tetragonal RbIn$_4$I$_5$(100) surface in I4/m, No. 87, slab thickness = 10.9 Å
functional: PBEsol
ionization potential: 4.64 eV

CaPt2ZnSi in P4/nmm, neutral Zn interstitial, 30-atom cell
functional: r²SCAN
DOS within ~0.4 eV of E$_F$: 0.381 states/eV per atom

tetragonal YFeIn$_5$ in P4/mmm, No. 123, neutral antisite Y on the In sublattice (12-fold site), 28-atom cell, chemical potentials of the pure elements
functional: PBEsol
formation energy E$_f$: 0.36 eV

hexagonal Y$_2$NbIr$_3$ in P6$_3$/mmc, No. 194
functional: rVV10
DOS within ~0.4 eV of E$_F$: 0.697 states/eV per atom

orthorhombic ordered MgS$_{0.25}$Te$_{0.75}$ in Pmm2, No. 25, P on the S site, site fraction 1/4
functional: r²SCAN
cell parameter a: 4.463 Å
cell length b: 9.004 Å
c: 6.123 Å
⟨d⟩ from the doped site to its 4 NNs: 2.587 Å
lattice volume change on a per-atom basis: 0.487 %

monoclinic Cu$_2$HfS$_2$Se in C2/m, No. 12
functional: r²SCAN
volume: 19.8 Å^3/atom

monoclinic Al$_3$BNP$_3$(010) surface in Cm, No. 8, slab thickness = 7.0 Å
functional: PBEsol
ionization potential: 5.43 eV

cubic PtBiS in P2$_1$3, No. 198
functional: PET-MAD-S 1.6 (machine-learned potential)
G$_H$: 33.08 GPa
aggregate Young's modulus Y (VRH): 88.89 GPa
C11: 141.8 GPa
C12: 71.30 GPa
C44: 31.69 GPa
polycrystalline Poisson's ratio ν (Hill average): 0.344

monoclinic Sr$_2$SnO$_2$S$_2$(010) surface in C2/m, No. 12, slab thickness = 5.7 Å
functional: HSE06
EA: 1.90 eV

1T-titanium(IV) sulfide, Hf on the Ti site, site fraction 1/9
functional: r2SCAN+D3(BJ)
cell parameter a: 3.432 Å
c: 5.719 Å
⟨d⟩ from the doped site to its 6 NNs: 2.504 Å
lattice volume change on a per-atom basis: 2.046 %

hexagonal RuZn$_2$Si in P6$_3$/mmc, No. 194
functional: PBEsol
volume: 14.4 Å^3/atom

rhombohedral In$_4$Al$_2$P$_3$As$_3$ in R3, No. 146, neutral antisite P on the As sublattice (site 2 of 3), 24-atom cell, chemical potentials of the pure elements
functional: AM05+SOC
remark: doubtful: it includes the strain energy of another functional's geometry
formation energy E$_f$: -0.11 eV